Crystal	Symmetry	System	Theory	Remark	Result
Sc2WO6	P4_2/mnm	temperature: 300	Boltzmann equation in the hybrid HSE06	-	orientationally averaged κ_ph at room temperature from the BTE with HSE06 force constants 9.81 W m⁻¹ K⁻¹; lattice thermal conductivity along the least conductive direction at room temperature (BTE, HSE06) 9.32 W m⁻¹ K⁻¹; HSE06 Boltzmann-transport lattice thermal conductivity anisotropy (highest/lowest direction) at room temperature 1.08; HSE06 mean relative line width of the phonon modes at room temperature from the Peierls-Boltzmann equation 2.38 %; off-diagonal fraction κ_OD/κ_L at room temperature from phonon Boltzmann transport at the HSE06 level 6.54 %
Cd2BeTe3	Cmc2_1	temperature: 300	Boltzmann equation in the hybrid HSE06	-	orientationally averaged κ_ph at room temperature from the BTE with HSE06 force constants 5.03 W m⁻¹ K⁻¹; lattice thermal conductivity along the least conductive direction at room temperature (BTE, HSE06) 4.76 W m⁻¹ K⁻¹; HSE06 Boltzmann-transport lattice thermal conductivity anisotropy (highest/lowest direction) at room temperature 1.12; HSE06 mean relative line width of the phonon modes at room temperature from the Peierls-Boltzmann equation 0.91 %; off-diagonal fraction κ_OD/κ_L at room temperature from phonon Boltzmann transport at the HSE06 level 1.35 %
CeCdV2O8	I-4m2	temperature: 300	Boltzmann equation in the hybrid HSE06	-	orientationally averaged κ_ph at room temperature from the BTE with HSE06 force constants 2.78 W m⁻¹ K⁻¹; lattice thermal conductivity along the least conductive direction at room temperature (BTE, HSE06) 2.67 W m⁻¹ K⁻¹; HSE06 Boltzmann-transport lattice thermal conductivity anisotropy (highest/lowest direction) at room temperature 1.12; HSE06 mean relative line width of the phonon modes at room temperature from the Peierls-Boltzmann equation 3.52 %; off-diagonal fraction κ_OD/κ_L at room temperature from phonon Boltzmann transport at the HSE06 level 15.65 %
spinel iron orthogermanate	-	temperature: 300, grain: 1	Boltzmann equation in the hybrid HSE06	without scattering by spins, k-mesh untested	orientationally averaged κ_ph at room temperature from the BTE with HSE06 force constants 11.50 W m⁻¹ K⁻¹; lattice thermal conductivity along the least conductive direction at room temperature (BTE, HSE06) 10.76 W m⁻¹ K⁻¹; HSE06 Boltzmann-transport lattice thermal conductivity anisotropy (highest/lowest direction) at room temperature 1.10; average lattice thermal conductivity at room temperature for a grain size of 1 nm (BTE, HSE06) 1.51 W m⁻¹ K⁻¹
HgGa4P4Se	R3m	temperature: 300	Boltzmann equation in the hybrid HSE06	-	orientationally averaged κ_ph at room temperature from the BTE with HSE06 force constants 5.66 W m⁻¹ K⁻¹; lattice thermal conductivity along the least conductive direction at room temperature (BTE, HSE06) 1.54 W m⁻¹ K⁻¹; HSE06 Boltzmann-transport lattice thermal conductivity anisotropy (highest/lowest direction) at room temperature 5.02; HSE06 mean relative line width of the phonon modes at room temperature from the Peierls-Boltzmann equation 1.72 %; off-diagonal fraction κ_OD/κ_L at room temperature from phonon Boltzmann transport at the HSE06 level 1.75 %
YAlTeO6	P312	temperature: 300	Boltzmann equation in the hybrid HSE06	-	orientationally averaged κ_ph at room temperature from the BTE with HSE06 force constants 12.61 W m⁻¹ K⁻¹; lowest principal lattice thermal conductivity κ_lat at room temperature with the HSE06 hybrid functional 10.57 W m⁻¹ K⁻¹; HSE06 Boltzmann-transport lattice thermal conductivity anisotropy (highest/lowest direction) at room temperature 1.29; HSE06 mean relative line width of the phonon modes at room temperature from the Peierls-Boltzmann equation 0.90 %; off-diagonal fraction κ_OD/κ_L at room temperature from phonon Boltzmann transport at the HSE06 level 1.40 %
Ti2VO4	C2/m	temperature: 300	Boltzmann equation in the hybrid HSE06	without scattering by spins	orientationally averaged κ_ph at room temperature from the BTE with HSE06 force constants 18.17 W m⁻¹ K⁻¹; lowest principal lattice thermal conductivity κ_lat at room temperature with the HSE06 hybrid functional 12.83 W m⁻¹ K⁻¹; κ_L,max/κ_L,min (HSE06, 300 K) 1.72
LiAlTiO4	Imma	temperature: 300	Boltzmann equation in the hybrid HSE06	-	orientationally averaged κ_ph at room temperature from the BTE with HSE06 force constants 6.17 W m⁻¹ K⁻¹; lattice thermal conductivity along the least conductive direction at room temperature (BTE, HSE06) 4.23 W m⁻¹ K⁻¹; HSE06 Boltzmann-transport lattice thermal conductivity anisotropy (highest/lowest direction) at room temperature 2.23; HSE06 mean relative line width of the phonon modes at room temperature from the Peierls-Boltzmann equation 4.92 %; off-diagonal fraction κ_OD/κ_L at room temperature from phonon Boltzmann transport at the HSE06 level 13.92 %
Mg2ZnSeS2	Cmc21	temperature: 300	Boltzmann equation in the hybrid HSE06	-	orientationally averaged κ_ph at room temperature from the BTE with HSE06 force constants 11.40 W m⁻¹ K⁻¹; lattice thermal conductivity along the least conductive direction at room temperature (BTE, HSE06) 10.48 W m⁻¹ K⁻¹; HSE06 Boltzmann-transport lattice thermal conductivity anisotropy (highest/lowest direction) at room temperature 1.24; HSE06 mean relative line width of the phonon modes at room temperature from the Peierls-Boltzmann equation 0.98 %; off-diagonal fraction κ_OD/κ_L at room temperature from phonon Boltzmann transport at the HSE06 level 1.37 %
Tm2O2(CN2)	P-3m1	temperature: 300	Boltzmann equation in the hybrid HSE06	-	orientationally averaged κ_ph at room temperature from the BTE with HSE06 force constants 8.26 W m⁻¹ K⁻¹; lattice thermal conductivity along the least conductive direction at room temperature (BTE, HSE06) 6.38 W m⁻¹ K⁻¹; HSE06 Boltzmann-transport lattice thermal conductivity anisotropy (highest/lowest direction) at room temperature 1.44; HSE06 mean relative line width of the phonon modes at room temperature from the Peierls-Boltzmann equation 1.90 %; off-diagonal fraction κ_OD/κ_L at room temperature from phonon Boltzmann transport at the HSE06 level 2.79 %
AgGa3As2Se2	P-4m2	temperature: 300	Boltzmann equation in the hybrid HSE06	-	orientationally averaged κ_ph at room temperature from the BTE with HSE06 force constants 3.19 W m⁻¹ K⁻¹; lattice thermal conductivity along the least conductive direction at room temperature (BTE, HSE06) 1.59 W m⁻¹ K⁻¹; HSE06 Boltzmann-transport lattice thermal conductivity anisotropy (highest/lowest direction) at room temperature 2.51; HSE06 mean relative line width of the phonon modes at room temperature from the Peierls-Boltzmann equation 2.39 %; off-diagonal fraction κ_OD/κ_L at room temperature from phonon Boltzmann transport at the HSE06 level 3.29 %
LaPrS3	Pnma	temperature: 300	Boltzmann equation in the hybrid HSE06	-	orientationally averaged κ_ph at room temperature from the BTE with HSE06 force constants 2.58 W m⁻¹ K⁻¹; lattice thermal conductivity along the least conductive direction at room temperature (BTE, HSE06) 1.74 W m⁻¹ K⁻¹; HSE06 Boltzmann-transport lattice thermal conductivity anisotropy (highest/lowest direction) at room temperature 2.11; HSE06 mean relative line width of the phonon modes at room temperature from the Peierls-Boltzmann equation 2.02 %; off-diagonal fraction κ_OD/κ_L at room temperature from phonon Boltzmann transport at the HSE06 level 7.82 %
half-Heusler TiPtSn	F-43m	temperature: 300	Boltzmann equation in the hybrid HSE06	-	orientationally averaged κ_ph at room temperature from the BTE with HSE06 force constants 19.94 W m⁻¹ K⁻¹; lattice thermal conductivity along the least conductive direction at room temperature (BTE, HSE06) 19.94 W m⁻¹ K⁻¹; HSE06 Boltzmann-transport lattice thermal conductivity anisotropy (highest/lowest direction) at room temperature 1.00; HSE06 mean relative line width of the phonon modes at room temperature from the Peierls-Boltzmann equation 0.50 %; off-diagonal fraction κ_OD/κ_L at room temperature from phonon Boltzmann transport at the HSE06 level 0.00 %
lanthanum stannate pyrochlore	-	temperature: 300	Boltzmann equation in the hybrid HSE06	-	orientationally averaged κ_ph at room temperature from the BTE with HSE06 force constants 6.45 W m⁻¹ K⁻¹; lattice thermal conductivity along the least conductive direction at room temperature (BTE, HSE06) 6.45 W m⁻¹ K⁻¹; HSE06 Boltzmann-transport lattice thermal conductivity anisotropy (highest/lowest direction) at room temperature 1.00; HSE06 mean relative line width of the phonon modes at room temperature from the Peierls-Boltzmann equation 2.30 %; off-diagonal fraction κ_OD/κ_L at room temperature from phonon Boltzmann transport at the HSE06 level 7.00 %
Be2SiO4	R-3	temperature: 300	Boltzmann equation in the hybrid HSE06	-	orientationally averaged κ_ph at room temperature from the BTE with HSE06 force constants 60.98 W m⁻¹ K⁻¹; lattice thermal conductivity along the least conductive direction at room temperature (BTE, HSE06) 51.09 W m⁻¹ K⁻¹; HSE06 Boltzmann-transport lattice thermal conductivity anisotropy (highest/lowest direction) at room temperature 1.58; HSE06 mean relative line width of the phonon modes at room temperature from the Peierls-Boltzmann equation 0.31 %
CuMnO2	C2/m	temperature: 300	Boltzmann equation in the hybrid HSE06	without scattering by spins	orientationally averaged κ_ph at room temperature from the BTE with HSE06 force constants 24.74 W m⁻¹ K⁻¹; lattice thermal conductivity along the least conductive direction at room temperature (BTE, HSE06) 9.65 W m⁻¹ K⁻¹; HSE06 Boltzmann-transport lattice thermal conductivity anisotropy (highest/lowest direction) at room temperature 3.43